Crystal & Symmetry & Case & Theory & Remark & Result \\
\hline
tetragonal HfZrCN & I$\bar{4}$m2, no. 119 & B$_{C}$ center, 1/8 substitution & r²SCAN+SOC & - & density of states within about 0.4 eV of the Fermi level 0.232 states/eV per atom \\
rutile VO2 & P42/mnm & F substituting for O, 1 in 16 & DFT (PBEsol) & - & density of states within about 0.4 eV of the Fermi level 0.505 states/eV per atom; spin polarisation near the Fermi level 69.90 %; net spin moment of the cell 8.934 μB; largest spin moment on one atom 1.009 μB \\
tetragonal ordered Hf$_{0.2}$Zr$_{0.8}$C & I4/mmm, no. 139 & neutral Zr$_{Hf}$ center, calculated in a cell of 50 atoms & DFT (r2SCAN) & - & density of states within about 0.4 eV of the Fermi level 0.125 states/eV per atom \\
orthorhombic HfNb$_2$IrO$_8$ & Cmmm, no. 65 & neutral O$_{i}$ center, calculated in a cell of 24 atoms & DFT (PBEsol) & - & density of states within about 0.4 eV of the Fermi level 0.141 states/eV per atom \\
Ca2Ir4ZnGa3 & P-4m2 & neutral Zn-on-Ca antisite, 30-atom cell & DFT (PBEsol) & - & density of states within about 0.4 eV of the Fermi level 0.437 states/eV per atom \\
tetragonal Sr$_4$Zn & I4/mmm, no. 139 & neutral O$_{i}$ center, calculated in a cell of 25 atoms & hybrid DFT (HSE06) & - & density of states within about 0.4 eV of the Fermi level 0.867 states/eV per atom \\
rhombohedral V$_7$Zn & R$\bar{3}$m, no. 166 & Al$_{Zn}$ center, 1/4 substitution & optB86b-vdW & - & density of states within about 0.4 eV of the Fermi level 1.252 states/eV per atom \\
monoclinic YHf$_2$Zr$_3$N$_6$ & C2/m, no. 12 & - & HISS & - & density of states within about 0.4 eV of the Fermi level 0.249 states/eV per atom \\
Cu (copper) & - & As$_{Cu}$ center, 1/27 substitution & DFT (PBEsol) & doubtful & density of states within about 0.4 eV of the Fermi level 0.321 states/eV per atom \\
Cr3Si-type V$_3$Au & - & - & DFT (r2SCAN) & - & density of states within about 0.4 eV of the Fermi level 1.332 states/eV per atom \\
hexagonal Ta$_3$AlC$_2$ & P6$_3$/mmc, no. 194 & Zr$_{Ta}$ center (3-fold site), 1/24 substitution & hybrid DFT (HSE06) & - & density of states within about 0.4 eV of the Fermi level 0.186 states/eV per atom \\
La4RhPtTe2 & P2/m & - & optB88-vdW & - & density of states within about 0.4 eV of the Fermi level 0.597 states/eV per atom \\
CaNiIn4 & Cmcm & - & DFT (r2SCAN) & - & density of states within about 0.4 eV of the Fermi level 0.369 states/eV per atom \\
orthorhombic V$_4$NiPd$_2$ & Cmmm, no. 65 & - & DFT (r2SCAN) & - & density of states within about 0.4 eV of the Fermi level 1.066 states/eV per atom; energy of mixing from V4Ni3 and V4Pd3 in the P6/mmm structure 3.385 meV/atom \\
Y8SiBi3Te4 & R-3m & neutral Te vacancy (site 2 of 2), 32-atom cell & hybrid DFT (HSE06) & - & density of states within about 0.4 eV of the Fermi level 0.337 states/eV per atom \\
trigonal K$_3$ScTa$_2$O$_9$ & P$\bar{3}$m1, no. 164 & W$_{Ta}$ center, 1/6 substitution & HISS & - & density of states within about 0.4 eV of the Fermi level 0.411 states/eV per atom \\
tetragonal Ca$_2$Ir$_4$InGe$_3$ & P$\bar{4}$m2, no. 115 & As$_{Ge}$ center (4-fold site), 16.7% As doping & AM05+SOC & - & density of states within about 0.4 eV of the Fermi level 0.444 states/eV per atom \\
Cs2TaBr2I4 & C2/m & - & vdW-DF2 & - & density of states within about 0.4 eV of the Fermi level 0.766 states/eV per atom \\
Mg5CuZn4 & P4/mmm & neutral Mg vacancy (site 3 of 3), 40-atom cell & hybrid DFT (HSE06) & - & density of states within about 0.4 eV of the Fermi level 0.270 states/eV per atom \\
hexagonal ZrMo$_2$N$_3$ & P6$_3$/mcm, no. 193 & - & HSE12 & - & density of states within about 0.4 eV of the Fermi level 0.360 states/eV per atom \\
CaNiCu4 & P-6m2 & - & HSE03 & - & density of states within about 0.4 eV of the Fermi level 0.293 states/eV per atom; shear modulus (Hill average) 43.09 GPa; Young's modulus (Hill average) 111.8 GPa; elastic constant C11 137.6 GPa; elastic constant C12 62.52 GPa; elastic constant C13 64.60 GPa \\
V2MoIr & Fm-3m & Sn substituting for V, 1 in 16 & DFT (r2SCAN) & - & density of states within about 0.4 eV of the Fermi level 0.976 states/eV per atom \\
Ir7Cu & Fm-3m & - & vdW-DF3-opt2 & - & density of states within about 0.4 eV of the Fermi level 1.201 states/eV per atom \\
trigonal HfTaSSe$_3$ & P3m1, no. 156 & Br$_{S}$ center, 1/4 substitution & HSE06+D3(BJ) & doubtful: the average over energy may be far from the value at the Fermi level itself, and can even change the other way & density of states within about 0.4 eV of the Fermi level 0.246 states/eV per atom \\
tetragonal YSc$_2$Zn & P4/mmm, no. 123 & Mg$_{Zn}$ center, 1/8 substitution & hybrid DFT (HSE06) & - & density of states within about 0.4 eV of the Fermi level 0.884 states/eV per atom \\
orthorhombic Fe$_5$Ni$_3$B$_4$ & Amm2, no. 38 & neutral V$_{Fe}$ center (site 1 of 4), calculated in a cell of 36 atoms & HSE12s & - & density of states within about 0.4 eV of the Fermi level 0.262 states/eV per atom; spin polarisation near the Fermi level -20.86 %; net spin moment of the cell 46.3 μB; largest spin moment on one atom 3.339 μB \\
monoclinic LaAu$_6$ & C2/c, no. 15 & - & hybrid DFT (HSE06) & - & density of states within about 0.4 eV of the Fermi level 0.309 states/eV per atom \\
trigonal Pt$_7$Zn$_2$ & P$\bar{3}$1m, no. 162 & - & SOGGA11 & - & density of states within about 0.4 eV of the Fermi level 0.717 states/eV per atom \\
tetragonal Zr$_5$Ti$_2$N$_7$ & I4/mmm, no. 139 & Ta$_{Zr}$ center (site 2 of 3), 20% Ta doping & hybrid DFT (HSE06) & - & density of states within about 0.4 eV of the Fermi level 0.335 states/eV per atom \\
tetragonal BaYCuNiO$_5$ & P4mm, no. 99 & - & DFT (PBEsol) & - & density of states within about 0.4 eV of the Fermi level 0.399 states/eV per atom \\
SrRhGe2Si & I4mm & neutral Si vacancy, 45-atom cell & hybrid DFT (HSE06) & - & density of states within about 0.4 eV of the Fermi level 0.312 states/eV per atom \\
orthorhombic Mn$_2$Fe$_2$Co$_3$Ni$_9$ & Pmm2, no. 25 & - & DFT (r2SCAN) & - & density of states within about 0.4 eV of the Fermi level 0.559 states/eV per atom; spin polarisation near the Fermi level -43.56 %; largest spin moment on one atom 3.551 μB \\